Calculated properties

Crystal	Symmetry	Theory	Zero-point correction to E<sub>g</sub> excluding lattice expansion [meV]	Band gap renormalization at 300 K (fixed lattice) [meV]
SrCa<sub>2</sub>I<sub>6</sub>	P-31m	PBEsol's harmonic phonons	-147	-348
K<sub>2</sub>ZrS<sub>3</sub>	Cmc2<sub>1</sub>	PBEsol's harmonic phonons	-199	-339